compound  symmetry  case  method  remark  result
alpha-aluminium oxide  R-3c  hafnium–zirconium complex (HfAl–ZrAl), charge -1, spin 1/2, about C1 symmetry, nucleus: Zr with 6 O at 2.08 to 2.23 Å, part of the defect and with the most spin  PBEsol on HSE06 geometries  hardly checked against measurements for such a metal; much of the isotropic part may be the PAW potential's error; the isotropic part is numerically unsure by about 3 MHz; the orbital term is left out, and may be large; the isotropic part lacks core polarization  isotropic component of the ⁹¹Zr hyperfine tensor 23.6 MHz
Ni on W's site beside an adatom of H in free-standing monolayer 2H-WS2  -  -  hybrid DFT (HSE06)  such values missed their lab check  trap level Et − Ev (0/+1) 0.50 eV; trap depth Ec − Et (0/+1) 1.86 eV; (+1/0) transition level referenced to vacuum -5.61 eV; trap level Et − Ev (−1/0) 1.51 eV; trap depth Ec − Et (−1/0) 0.86 eV; (0/-1) transition level referenced to vacuum -4.61 eV
Hf0.75Zr0.25O2 (polar orthorhombic Pca2₁) doped with Ga on 12.5% of the cation sublattice and charge-balanced by vacancies on 3.12% of O sites  -  no applied stress, random alloy modelled by one Hf21Zr7Ga4O62 SQS, single-domain, axis convention: 1 the longest axis, 3 parallel to P on the fluorite-referenced branch  DFT (r2SCAN)  not checked against measurements; the polar phase is strongly distorted  elastic constant C44 71 GPa; elastic constant C55 52 GPa; elastic constant C66 82 GPa
free-standing wz-AlN(0001) (bulk space group P6_3mc, thickness of 6 cation layers)  -  2×2 cell, with 1 × (F⁻ added on the positive face and H⁺ added on the negative face) per 33 Å² cell, faces named by its polarization as cut  r²SCAN+rVV10  not checked against measurements; the film left that phase as it relaxed, and what it became depends on the search  surface excess energy per unit area relative to the parent crystal and gaseous HF at 0 K, averaged over both sides 1.837 J m⁻²; energy with respect to bulk wurtzite (P63mc) and gas-phase HF at 0 K 318.4 meV per cation
clean Co(0001)  -  band of the bend of CH bonded to two C and two Co (the lower in wavenumber of 2 such; one mode per cell) at the reacting site after the step aniline → NHPh* + H* (aniline dissociates at a bond to H), A_cell = 0.8 nm²  DFT-PBEsol  such values missed their lab check in r2SCAN+rVV10; the product may have lower forms  ω_harm 831 cm⁻¹
2H-WSe2 (P63/mmc) with F on 1% of the Se sites (3.2×10²⁰ cm⁻³)  -  bulk layered crystal, periodic array of neutral dopants, at the undoped r2SCAN+rVV10 lattice, site symmetry m, no spin-orbit coupling  TASK on r²SCAN+rVV10 geometries  not checked against measurements; another form is close in energy, and other methods may prefer it  doping-induced valence band edge shift (aligned at the host cores) -0.002 eV; fraction of spectral weight preserved at the valence band edge 99 %; F character at the top of the valence band 0.1 %; difference in valence band edge energy between spin channels (minority minus majority) 0.012 eV; ΔEC on doping (host-core aligned) 0.001 eV; CBM spectral weight 94 %
AlN:Zn,Zr (8.33 and 8.33 cat%, respectively), layered hexagonal structure with the layers fixed flat  -  pinned to the wurtzite polymorph's (0001) surface mesh, biaxial in-plane strain of -2%, cation disorder from a single Al40Zn4Zr4N48 SQS  HSE06 on r²SCAN+rVV10 geometries  this method missed its lab check  calculated E_gap (counting any defect levels) 2.99 eV
amorphous 5:1:6 indium-gallium-zinc oxide  -  O atom (bonded to 1 In, 1 Ga and 2 Zn; 3.52 Å from the defect) at an O vacancy holding two H (charge +2; as one H on metal and a hydroxyl; the missing O was bonded to 4 Zn; nearest metals Zn at 1.9 Å, Zn at 1.9 Å, Zn at 2.0 Å, Zn at 2.0 Å and Ga at 3.6 Å)  DFT (r2SCAN)  not checked against measurements; a learned potential made the glass; without the cell's charged background, about 0.2 eV higher per unit of positive charge; with the core hole its sign may differ  initial-state contribution to the O 1s binding energy shift from the average over O atoms in the defect-free film 0.24 eV; change in the atom's initial-state O 1s binding energy on introducing the defect 0.23 eV